Simulation summary

crystal & space group & method & mean distance from the Cl site to its 4 nearest neighbours [Å] \\
\hline
Pd$_2$PSb$_2$Cl & P2$_1$, No. 4 & DFT (r2SCAN) & 2.743 \\